Simulation summary

When triclinic As1 Se2 Te1 in P1, #1 is calculated with r²SCAN+D4, the ΔH$_{f}$ is 0.0 eV per atom.

We ran r2SCAN on Y2CS in R-3m and found that its ΔH$_{f}$ is -1.5 eV per atom.

We ran PBE0 on Ba4OF6 in P42/nmc and found that its ΔH$_{f}$ is -3.8 eV per atom.

When Hf2Ni3Cu4 in C2/m is calculated with r2SCAN, the ΔH$_{f}$ is -0.3 eV per atom.

When monoclinic Se1 Te3 in C2/m, #12 is calculated with r²SCAN+rVV10, the ΔH$_{f}$ is 0.1 eV per atom.

We ran r²SCAN+U on Li12Fe4TaO3(HPO4)3(PO4)4(OH) in P1 and found that its ΔH$_{f}$ is -2.3 eV per atom.

We ran PBEsol on triclinic nickel palladium silicide Ni$_{7}$PdSi$_{8}$ in P$\bar{1}$, #2 and found that its ΔH$_{f}$ is -0.6 eV per atom.

When rhombohedral barium tantalum oxide Ba$_{3}$Ta$_{2}$O$_{8}$ in R$\bar{3}$m, #166 is calculated with HSE06, the ΔH$_{f}$ is -3.1 eV per atom.